Simulation summary

Ga vacancy near the interface of Al2O3 on GaN(0001), 1.6 Å into the GaN from interface 2, the N face, (000-1), of GaN against Al2O3, at a site bonded to 4 N by DFT-r2SCAN (remark: one site in one model; not converged with the cell's size; the same calculation in HSE06 missed its lab check) -> thermodynamic charge-state transition energy (-2/-3) from the valence band top of GaN 2.08 eV
H interstitial at Si3N4/polar GaN interfaces, 5.4 Å into the GaN from interface 2, the N face, (000-1), of GaN against Si3N4, bonded to 1 Ga + 1 N at charge +1, bonded to 3 Ga at charge -1 by DFT-HSE06 (remark: one site in one model; this method missed its lab check) -> thermodynamic charge-state transition energy (+1/-1) from the valence band top of GaN 2.73 eV, E_CBM(GaN) − ε(+1/-1) 0.48 eV, Fermi level above the amorphous Si3N4 VBM at which charge states +1 and -1 have equal formation energy 2.48 eV, separation between the amorphous Si3N4 conduction-band edge and the +1/-1 trap level, EC − Et 1.96 eV
N vacancy close to the GaN(1-100)/SiO2 interface, 1.8 Å into the GaN from interface 2, at a site bonded to 4 Ga by TASK (remark: one site in one model; a metastable level in HSE06; the same calculation in HSE06 missed its lab check) -> thermodynamic charge-state transition energy (0/-1) from the valence band top of GaN 2.68 eV
interstitial H near the pseudomorphic Al0.25Ga0.75N/GaN(0001) interface, 5.0 Å into the Al0.25Ga0.75N from interface 1, the Ga face, (0001), of GaN against Al0.25Ga0.75N, bonded to 1 N at charge +1, bonded to 1 Al + 2 Ga at charge -1 by TASK (remark: one site in one model; a metastable level in HSE06; the same calculation in HSE06 missed its lab check) -> thermodynamic charge-state transition energy (0/-1) from the valence band top of GaN 1.41 eV